SnTaTiSe6 (No. 156)
functional: rVV10
remark: without LO-TO splitting
highest Γ-point phonon frequency: 268 cm^-1

ordered Ta0.5Nb1.5Se (No. 99), biaxially strained by -1.5% in the (001) plane
functional: r2SCAN+D3(BJ)
remark: without LO-TO splitting
highest Γ-point phonon frequency: 254 cm^-1

Cu2TlCsBr3Cl (No. 1), biaxially strained by -2.4% in the (001) plane
functional: DFT (r2SCAN)
mean atomic volume: 33.5 Å³/atom

ordered CdS0.75Te0.25 (No. 31)
functional: DFT (PBEsol)
mean atomic volume: 26.8 Å³/atom

Zn4S2SeTe (No. 6)
functional: hybrid DFT (HSE06)
theoretical VBM–CBM gap: 1.97 eV

AgZn3InTe5 (P1)
functional: TASK
directional harmonic mean hole mass ⟨1/mh*⟩⁻¹: 0.332 mₑ

InAuCu (No. 74)
functional: DFT (PBEsol)
remark: without LO-TO splitting
highest Γ-point phonon frequency: 228 cm^-1

In2LaGe2 (No. 164)
functional: BEEF-vdW
mean atomic volume: 27.2 Å³/atom

CoRuVSi3 (No. 160)
functional: WC
electronic density of states near the Fermi level (within about 0.2 eV): 0.672 states/eV per atom

Al4NP2Sb (P-4m2)
functional: HSE03
bulk modulus: 93 GPa

Y3Co2Zn (P4/mmm)
functional: DFT (PBEsol)
electronic density of states near the Fermi level (within about 0.2 eV): 0.631 states/eV per atom
spin polarization near the Fermi level: 1.72 %
isotropic shear modulus μ (Hill approximation): 39.87 GPa
isotropic Young's modulus in the Voigt–Reuss–Hill (VRH) scheme: 103.1 GPa
c11: 152.4 GPa
c12: 47.28 GPa

Ga2NAs (No. 160), at a pressure of 3 GPa
functional: mBEEF
electronic density of states near the Fermi level (within about 0.2 eV): 0.109 states/eV per atom

Al2In2SbAs3 (No. 115)
functional: DD-r2SCANH
theoretical VBM–CBM gap: 1.22 eV

AgCuZnSiSe4 (I-4), -0.5% biaxial strain in the (100) plane
functional: PET-MAD-S 1.6 (machine-learned potential)
mean atomic volume: 22.5 Å³/atom

hexagonal ZnTe (No. 186), biaxially strained by +3% in the (11-20) plane
functional: bond-order (force field)
E_strain: 13.24 meV per atom
average in-plane normal stress (+ tensile, − compressive): 2.480 GPa

CaAs2S3O (Cm)
functional: DD-RSH-CAM
theoretical VBM–CBM gap: 2.22 eV